DFT results

vanadium diselenide (VSe₂) (P6₃/mmc), spin-unpolarized
functional: r2SCAN+rVV10
heat of formation: -0.80 eV/atom

Ca₃O₃₂P₈SnV₄ (Cm)
functional: r2SCAN+U
heat of formation: -2.65 eV/atom

CaCuGe₂O₆ (C2/c)
functional: r2SCAN
magnetic moment: 0.00 Bohr magnetons per atom

Fe₂Pt (I4/mmm)
functional: r2SCAN
maximum local moment m_max: 3.06 μ_B
Js: 1.89 T
abs(P(EF)): 73 %
lowest energy among non-FM spin configurations, referenced to FM: 14 meV per magnetic atom

BaMo₂O₆Sr (Fm3̄m)
functional: r2SCAN
magnetic moment: 0.00 Bohr magnetons per atom

(0001)-oriented AlFe₆Ga₂ surface (P3̄m1)
functional: r2SCAN
γ_surf: 1.56 J m⁻²

NbAu (Cmme)
functional: r2SCAN
magnetic moment: 0.00 Bohr magnetons per atom

AgSn3Se4 (Cmmm), (110) surface
functional: RPBE
γ_surf: 0.10 J m⁻²